Calculated properties

Zn₅MgO₆ (space group C222) (+3% uniaxial strain along [001], other dimensions held) was studied in DFT (PBEsol), where its conduction-band effective mass equals 0.17 m_0.